Calculated properties

compound; system; method; remark; result
gas-phase reaction (CH3)3CNH2 → CH3C(CH2)CH3 + NH3; -; transition-state theory on PBE0-D3(BJ) with Lindemann falloff; the same calculation in ωB97M-V missed its lab check on main-group rates; base-10 logarithm of the reaction rate constant in s⁻¹ at 300 °C in N₂ at 100 Pa -12.2
amorphous oxide with a metal composition of In:Ga:Zn = 1:3:6; "Ga atom (bonded to 4 O; to 5 O without the defect; 3.36 Å from the defect) at interstitial H (charge +1; as a hydroxyl; nearest metals Zn at 2.4 Å, Ga at 2.5 Å, Zn at 2.6 Å, Zn at 2.8 Å and Zn at 2.9 Å)"; DFT (r2SCAN); "such values missed their lab check; a learned potential made the glass; the sign means little, as η is near 1"; "⁷¹Ga quadrupole coupling constant (C_Q) 11.4 MHz; asymmetry ηQ of the quadrupole coupling tensor 0.95"
clean Ge(100)-p(2×2) surface with asymmetric dimers; "C atom (bonded to H and 2 C; one of 3 alike) of intact adsorbed pyridine, coverage 0.78 per nm²"; r2SCAN on r2SCAN+rVV10 geometries; less sure, as electrons probably drifted into a level that the hole pulls down; "atoms-in-molecules (AIM) charge on C with the core vacancy present and its charge counted -1.23 e; ΔN_Bader of the adsorbate (core-hole state minus ground state, overestimates charge transfer) 0.44"
chlorine incorporated in place of oxygen in an amorphous oxide of In, Ga and Zn in the atomic ratio 2:2:1; at an O site originally bonded to Ga at 1.82 Å, Ga at 1.86 Å, Zn at 1.95 Å, Fermi level at the conduction band minimum, against ½Cl2 and ½O2; HSE06 (relaxed in HSE06); "a learned potential made the glass; not checked against measurements; one site in one model; includes a lasting rearrangement of the glass"; defect formation energy E^f[X^q] for q = -1 3.05 eV
Ga-doped monoclinic ZrO₂ (P21/c) with Ga on 6.25% of cation sites and charge-compensating vacancies on 1.56% of O sites; clamped to the polar phase's (001) plane at +3% biaxial strain, in its own lowest orientation, one quasi-random Zr30Ga2O63 cell; DFT (r2SCAN); not checked against measurements; "pseudocubic lattice parameter, shortest axis 5.120 Å; bpc (apc ≤ bpc ≤ cpc) 5.214 Å; maximum pseudocubic lattice parameter 5.439 Å"
gas-phase reaction SnH2(NH2Me) → SnH2 + MeNH2; -; r2SCAN-D4//PBE0-D3(BJ); not checked against measurements; bond-breaking enthalpy at 298 K 104.5 kJ/mol
Al(111) slab with a single F-for-Al substitution at 4.7 Å depth; F relaxes off the site; RPBE on rescaled rev-vdW-DF2 geometries; the same calculation in rev-vdW-DF2 missed its lab check on pure metals; reaction energy for substituting F for Al, consuming HF(g) and yielding ½ H₂(g) and Al(s) 0.57 eV
gas-phase reaction NbI3 → NbI2 + I; -; CCSD(T)//PBE0-D3(BJ); not checked against measurements; heat of reaction, ΔH, at 298 K 283.0 kJ/mol